DFT results

formula & space group & case & functional & κC/(κP + κC) at 300 K (phonon BTE, ML potential) [%] & relative weight of the four-phonon channel in the scattering of phonons that carry heat, from MLIP-based Boltzmann transport at 300 K [%] & Λ50 at 300 K (phonon BTE, MLIP) [nm] & aa component of the lattice thermal conductivity tensor at 300 K (phonon Boltzmann equation, ML interatomic potential) [W/m·K] & κph,b (300 K, MLIP + BTE) [W/m·K] & c-axis κ_lat at 300 K from Boltzmann transport with a machine-learned force field [W/m·K] & measured \\
\hline
Pt₂Cu₃O₅ & P4₂/m & temperature: 300, grain: 50 & Boltzmann equation in PET-OMat, on a structure that the potential relaxed and DFT didn't & 1.65 & 9.5 & 127.7 & 14.56 & 14.56 & 23.02 & - \\
Tl2Ag4La2Y2Te9 & C2/m & temperature: 300 & Boltzmann equation in PET-MAD, on a structure that the potential relaxed and DFT didn't & 35.52 & 16.6 & 4.6 & 0.31 & 0.59 & 0.28 & - \\
VSO₅ & P4/n & temperature: 300 & Boltzmann equation in PET-OMat, on a structure that the potential relaxed and DFT didn't & 3.96 & 9.0 & 23.5 & 8.36 & 8.36 & 3.23 & - \\
Zn₆TlRb₃O₈ & P2₁ & temperature: 300 & Boltzmann equation in PET-MAD, on a structure that the potential relaxed and DFT didn't & 32.46 & 8.4 & 8.5 & 0.94 & 1.03 & 1.40 & - \\
Mo₂CuKO₄ & P3̄m1 & temperature: 300 & Boltzmann equation in PET-OMat, on a structure that the potential relaxed and DFT didn't & 0.97 & 7.5 & 35.5 & 20.78 & 20.78 & 7.26 & - \\
La2Mn2O7 & Fd-3m & temperature: 300 & Boltzmann equation in PET-OMat, on a structure that the potential relaxed and DFT didn't & 12.25 & 8.2 & 22.6 & 4.74 & 4.74 & 4.74 & - \\
Al₂SiO₅ & R32 & temperature: 300 & Boltzmann equation in PET-MAD, on a structure that the potential relaxed and DFT didn't & 2.21 & 2.1 & 61.5 & 21.32 & 21.32 & 20.59 & Al2SiO5 (sillimanite, Pnma): thermal conductivity 9.11 W/(m K) (298 K), thermal conductivity 9.1 W/(m K) (dense, approximate) \\
WYN₃ & Pbcn & temperature: 300 & Boltzmann equation in PET-MAD, on a structure that the potential relaxed and DFT didn't & 6.64 & 5.9 & 39.0 & 3.74 & 3.30 & 7.59 & - \\
ordered LuI₀.₅Br₂.₅ & R3m & temperature: 300 & Boltzmann equation in PET-MAD, on a structure that the potential relaxed and DFT didn't & 21.01 & 18.4 & 18.4 & 0.30 & 0.30 & 0.66 & - \\
Ba4Bi2Te & I-42d & temperature: 300 & Boltzmann equation in PET-MAD, on a structure that the potential relaxed and DFT didn't & 14.00 & 13.4 & 12.4 & 1.05 & 1.05 & 1.06 & - \\
Ca3N2 & C2/m & temperature: 300 & Boltzmann equation in PET-MAD, on a structure that the potential relaxed and DFT didn't & 23.61 & 12.7 & 7.4 & 3.09 & 3.64 & 2.50 & - \\
V₂CaO₅ & Pmmn & temperature: 300 & Boltzmann equation in PET-OMat, on a structure that the potential relaxed and DFT didn't & 7.74 & 10.7 & 6.7 & 4.09 & 4.97 & 2.63 & - \\
Sm₂O₂Te & I4/mmm & temperature: 300 & Boltzmann equation in PET-OMat, on a structure that the potential relaxed and DFT didn't & 1.25 & 10.9 & 22.1 & 11.68 & 11.68 & 3.31 & - \\
ScCuSe₂ & C2/m & temperature: 300 & Boltzmann equation in PET-MAD, on a structure that the potential relaxed and DFT didn't & 5.71 & 8.7 & 38.6 & 2.94 & 4.13 & 2.58 & - \\
InGaN2 & P-4m2 & temperature: 300 & Boltzmann equation in PET-MAD, on a structure that the potential relaxed and DFT didn't & 0.00 & 7.0 & 187.1 & 102.91 & 102.91 & 75.64 & - \\
AlTlSiO₄ & R3c & temperature: 300 & Boltzmann equation in PET-MAD, on a structure that the potential relaxed and DFT didn't & 31.69 & 9.1 & 4.6 & 1.50 & 1.50 & 1.40 & - \\